{"formula": "NbTe2I2", "sg": "P-1", "case": "element: Nb", "xc": "r2SCAN+U+V (U and V by linear response)", "maximum local magnetic moment (r2SCAN+U+V) [μ_B]": 0.00}